Computed values

HgAgCs2Br5 (No. 36) was studied in r2SCAN+rVV10, where its zz component of the Hg electric-field-gradient tensor in its principal axis system equals -20.7 ×10²¹ V/m², its asymmetry parameter η of the Hg EFG tensor equals 0.55, its Hg quadrupolar coupling magnitude equals 193 MHz and its max. NQR freq. (Hg) equals 101 MHz.